According to rev-vdW-DF2, an adlayer of Cp on Al/Cu-terminated θ-CuAl2(101) (simulation cell of 1.88 nm² in the surface plane) (remark: the surface itself rearranges) has a work function (3.7 per nm²) of 4.28 eV and a mean Bader charge per adsorbate (3.7 per nm²) of -0.66 e.
At the PBEsol on rescaled r2SCAN geometries level, a free-standing [2$\bar{1}$$\bar{1}$0] NW (diameter 0.61 nm) of Ti (P6$_{3}$/mmc) (5 atoms in one repeat length) (remark: this method missed its lab check on elements' work functions; partly reconstructed from the ideal cut) shows a work function of 3.65 eV.
At the r2SCAN+rVV10 level, initially bare Ir(100), after adsorbing 3.4 Cl per nm² (1.18 nm² cell) (remark: this method missed its lab check on level shifts) shows a work function of 5.52 eV and a change in work function from the unmodified surface of -0.21 eV.
At the RPBE//r2SCAN+rVV10 level, silver (100) surface, bare before adsorption, with 6.0 × 10¹⁴ F atoms/cm² adsorbed (lateral cell area of 1.33 nm²) (remark: r2SCAN+rVV10 missed its lab check on level shifts) shows a work function of 5.71 eV and a change in work function from the unmodified surface of 1.66 eV.
At the rev-vdW-DF2//r2SCAN+rVV10 level, pristine CoSi$_{2}$(111) slab with Si-Co-Si trilayer termination after O adsorption at 12.8 per nm² (lateral cell area of 1.10 nm²) (remark: a rebuilt layer, which a real surface needn't reach) shows a work function of 5.17 eV and a change in work function from the unmodified surface of -0.13 eV.
According to RPBE on rescaled r2SCAN geometries, a free-standing [100] NW (diameter 1.03 nm) of NZr (Fm$\bar{3}$m) (Zr$_{16}$N$_{16}$ per period, 32 atoms in total) (remark: this method missed its lab check on elements' work functions) has a work function of 2.20 eV.
At the RPBE on rescaled r2SCAN geometries level, a free-standing (11$\bar{2}$0) slab, 0.68 nm thick, of Ru (P6$_{3}$/mmc) (slab of 5 atomic layers, ordered N adlayer (5 atoms/nm²) on the top surface) (remark: this method missed its lab check on elements' work functions) shows a work function (mean of the top and bottom faces) of 4.55 eV.
According to r2SCAN+rVV10, palladium (111) surface, bare before adsorption, with 1.3 × 10¹⁴ F atoms/cm² adsorbed (lateral cell area of 0.79 nm²) (remark: its electronic state is in doubt; r2SCAN+rVV10's magnetism here may be an artefact; this method missed its lab check on level shifts) has a work function of 5.57 eV and a change in work function from the unmodified surface of 0.32 eV.